Simulation summary

compound & space group & system & method & remark & result \\
\hline
amorphous Si$_3$N$_4$ with 4.3×10¹⁴ cm⁻² NH$_2$ and 4.3×10¹⁴ cm⁻² NH & - & reaction Mo(CO)6 → Mo(CO)5* + CO at a full inhibitor layer of 2,2,6,6-tetramethyl-3,5-heptanedione (enol) (bound by Hthd + NH2* → C11H19O2* + NH3; 1.7 per nm²), 1.16 nm² cell & r2SCAN+rVV10 & not checked against measurements; from a constrained structure, not a true saddle; its edge-sharing tetrahedra may be unusually reactive; one patch of a glass that a learned potential made; the slab has a lower form & ΔE‡ relative to the separated reactants 5.11 eV; activation barrier relative to the adsorbed state 5.53 eV; transition-state destabilization by the inhibitor (positive if raised), inhibited minus uninhibited surface at their respective best sites 4.57 eV \\
Ti–O bond cleavage in Ti(OH)$_3$-OTi(OH)$_3$ (a cluster model of TiO$_2$) by aqueous NH$_2$OH attacking through its O atom & - & 3 further explicit waters, etchant at 1 mol/L, direct path with no adduct & PBE0-D3(BJ)/SMD//B3LYP-D4 & this method missed its lab check; the change with temperature is unreliable; rough, as its top isn't a saddle; a lower path may exist; the metal has fewer neighbors than in many solids, so may react far more easily than its film; the metal may hold too few waters; ωB97M-V's barriers on metals are below measured ones; forms with a further bridge, which can be much lower, were left out & decadic logarithm of the Eyring–Polanyi rate per bond in s⁻¹ at 80 °C with etchant at 1 mol dm⁻³ 6.8 \\
W(110) (clean surface) & - & C atom (in C6H5S; bonded to 2 C and S, and to W of the surface) of reacted PhSH (split into C6H5S (on W) and H (on W)), coverage 0.88 per nm² & RPBE ΔSCF on r2SCAN+rVV10 geometries & not checked against measurements; other products may be lower & core-level C 1s binding-energy shift (relative to C bonded to 2 C and S in gaseous PhSH, after adding the adsorbate-free surface's work function) -1.96 eV \\
surface reaction CH$_3$CHCHN(CH$_3$)CH$_3$_ads → N(CH$_3$)$_2$_ads + CH$_3$CHCH_ads at the Ni/Si-terminated (111) surface of NiSi & - & - & optB88-vdW//rev-vdW-DF2 & not checked against measurements & energy of reaction with all species adsorbed separately -0.95 eV \\
an O vacancy near the interface of amorphous Al2O3 on bixbyite In2O3(001) & - & 0.1 Å into the amorphous Al2O3 from interface 1 & HSE06 & one site in one model; a metastable level; includes a wider rearrangement of the stack; this method missed its lab check & E$_V$-referenced ε(+1/0) of bixbyite In$_2$O$_3$ 2.51 eV \\
wurtzite AlN with Mg on 16.7% of the cation sites and Si on 16.7% of the cation sites & - & stress-free, one quasi-random Al32Mg8Si8N48 cell, single domain & r2SCAN+rVV10 & not checked against measurements & piezoelectric modulus e$_{33}$ 1.44 C/m²; piezoelectric modulus e$_{31}$ -0.58 C/m²; piezoelectric modulus e$_{15}$ -0.31 C/m²; piezoelectric modulus e$_{31}$,f of a laterally clamped film -1.01 C/m² \\
carbon-doped oxide (SiCOH) with one CH3 per Si (amorphous Si$_{22}$C$_{22}$O$_{33}$H$_{66}$ model) & - & reaction Si-O + H2O → Si-OH + H-O of one molecule with one Si-O bond, at the bond with the lowest transition state found & r2SCAN+rVV10 & barely checked against measurements; the glass is a bond-switching model; probably about 0.2 eV too low, to judge by coupled cluster on molecules & E$_{TS}$ − E(lowest state of the molecule beside the bond) 1.27 eV \\
a parallel bilayer of InSe midway between AbbA BccB and AbbA CaaC stacking & - & under a vertical pressure of 8 GPa, sites lettered from the bottom, anions in capitals & rev-vdW-DF2 & not checked against measurements; sensitive to the choice of valence shells & energy (enthalpy) relative to AbbA BccB stacking 115.84 meV per unit cell; interlayer gap Δz between the interfacial atomic planes 2.482 Å \\
gaseous MoO & - & name: molybdenum monoxide & ωB97M-V//ωB97X-D3(BJ) & a ground state's spin is unsure & contribution of molybdenum 5s atomic orbitals to the molecular orbital holding the excess electron in the relaxed anion 85 %; contribution of molybdenum 4d atomic orbitals to the molecular orbital holding the excess electron in the relaxed anion 7 %; residual weight of the relaxed anion's extra-electron orbital after projecting out the occupied free-atom shells 7 %; excess-electron orbital RMS radius (optimised anion) 2.4 Å \\
bare Cu(111) slab & - & bis(cyclopentadienyl)cobalt adsorbed on a full inhibitor layer of butanethiol (bound by BuSH → C4H9S* + ½ H2; 6.1 per nm²), less one molecule per cell,, 1.48 nm² cell & rev-vdW-DF2//r2SCAN+rVV10 & not checked against measurements & molecular ΔE$_{ads}$ (negative for binding) -0.40 eV \\
gaseous AlCpH2 & - & name: (cyclopentadienyl)dihydridoaluminium & r2SCAN-D4//ωB97X-D3(BJ) & not checked against measurements & vertical IP 8.20 eV; IE_ad 8.03 eV \\
ZnInGaO4 & R3m & Sn on In's site, with the pure elements as reservoirs & rev-vdW-DF2 with HSE06 band edges & not checked against measurements & formation energy with the Fermi level at midgap -1.09 eV; favored charge state for the Fermi level at the gap center 1 e \\
TiO$_2$ in the amorphous state & - & one H2O molecule, at one cell's bottleneck, in a ring of 5 Ti and 5 O atoms, centred 1.4 Å from the nearest atom of the undisturbed glass, closest contact H to O 1.41 Å & transition-state theory on r2SCAN+rVV10 & not checked against measurements; a learned potential made the glass; bonds of the glass change; may hold only below about 10^1 Pa; for the intact gas, which may also react with the glass; uncertain by an order of magnitude or more; a real film may be far more permeable & log10 of that cell's dilute-gas permeability in mol/(m s Pa) at 25 °C -30.3 \\
gas-phase reaction of WCl$_6$ with HN(CH$_3$)$_2$ to form W(N(CH$_3$)$_2$)Cl$_5$ by proton transfer and HCl elimination & - & - & PBE0-D3(BJ)//ωB97X-D3(BJ) & the same calculation in ωB97M-V missed its lab check on activation energies & enthalpic barrier at 298 K from infinitely separated reactants along the singlet reaction path 65.1 kJ mol⁻¹ \\
an O vacancy with added 2 H near the interface of amorphous HfO2 on amorphous In3GaZn2O8 & - & 0.5 Å into the amorphous In3GaZn2O8 from interface 2 & r²SCAN & one site in one model; one charge is only metastable; the same calculation in HSE06 missed its lab check & trap energy E$_T$ − E$_V$ for the +2/0 transition, with respect to the a-In$_3$GaZn$_2$O$_8$ valence band 2.24 eV \\
gaseous Sb(SH) & - & name: (sulfanyl)antimony & ωB97M-V//ωB97X-D3(BJ) & - & multiplicity of the electronic ground state 3 \\
wurtzite CdS & P6$_3$mc, no. 186 & carbon interstitial defect ($\mathrm{C_{i}}$) & DD-RSH-CAM & a lower state may be missing; this method missed its lab check & trap level E$_t$ − E$_v$ (3+/4+) 0.47 eV; trap depth E$_c$ − E$_t$ (3+/4+) 2.34 eV; trap level E$_t$ − E$_v$ (+/3+) 1.13 eV; trap depth E$_c$ − E$_t$ (+/3+) 1.68 eV; trap level E$_t$ − E$_v$ (0/+) 1.83 eV; donor ionization energy (0/+) 0.98 eV \\
bare monoclinic ZrO2(-111) & - & surface Zr atom (bonded to 6 O, and to Cl of the adsorbate; 1.3 Å below the adsorbate-free surface's top heavy atom; one of 4 alike) beside reacted Si2Cl6 (split into Cl4Si2 (on O and Zr) and 2 × Cl (on Zr)), coverage 0.75 per nm² & r2SCAN ΔSCF on r2SCAN+rVV10 geometries & its lab check passed, but had no case like this; other products may be lower; less sure for a transition metal in a compound & Zr 3d5/2 binding energy shift relative to the substrate peak -0.01 eV; ΔBE_initial(Zr 3d5/2) vs. substrate peak -0.01 eV; ΔBE_final(Zr 3d5/2) vs. substrate peak 0.00 eV \\
cyclo[CCHCHCHCH]* → cyclo[CCCHCHCH]* + H* on Ni-terminated δ-Ni$_2$Si(100) (axes b < a < c) & - & - & r2SCAN+rVV10//rev-vdW-DF2 & the same calculation in rev-vdW-DF2 missed its lab check & activation barrier relative to the adsorbed reactant 0.83 eV \\
SiH$_2$Cl adsorbate on a Sc/Si-terminated ScSi(010) slab (bulk axes c < a < b) & - & - & RPBE//rev-vdW-DF2 & the same calculation in rev-vdW-DF2 missed its lab check; some starts fell apart, so it may be short-lived & energy of formation from SiH$_4$(g), HCl(g) and H$_2$(g) -1.57 eV \\
gaseous Hf(EtCp)(NMe2)3 & - & name: tris(dimethylamido)(ethylcyclopentadienyl)hafnium & binary-encounter-Bethe (BEB) theory on Hartree-Fock orbitals with an ωB97M-V threshold & not checked against measurements; Hartree-Fock's electronic state may differ from DFT's & total EI cross section (50 eV) 40.6 Å²; total EI cross section (70 eV) 43.3 Å²; total EI cross section (100 eV) 42.2 Å²; total EI cross section (200 eV) 33.6 Å²; total EI cross section (500 eV) 19.7 Å²; total EI cross section (1000 eV) 12.0 Å² \\
O in-diffusion at Al-terminated Al$_3$Ti(110) & - & 1.4 O atoms/nm², from its most stable site up to 2.15 Å deep to that 2.15 to 5 Å deep & r2SCAN+rVV10 on rescaled rev-vdW-DF2 geometries & not checked against measurements & energy barrier for the entire pathway, neglecting zero-point vibrational energy 0.48 eV \\
monoclinic ordered Hf$_{0.5}$Zr$_{0.5}$O$_2$ & Pc, no. 7 & vacant oxygen site ($\mathrm{Vac_{O}}$), on the O site with 2 Hf + 2 Zr neighbours at a mean 2.19 Å, net spin 1 μB at charge -1 and 0 μB at charge -2 & HSE06 & such barriers missed their lab check, and real ones can be far lower & classical electron trapping barrier from configuration-coordinate potential energy curves, defect charge -1 before capture 0.05 eV; Marcus-theory energy barrier to electron capture, initial charge -1 0.05 eV \\
HCl on H-terminated Si(111), all top-layer Si dangling bonds capped by H & - & coverage 0.87 per nm², intact & CCSD(T)-corrected RPA+rSE//r2SCAN+rVV10 & not checked against measurements & E$_{ads}$ (negative for stable adsorption) -0.11 eV \\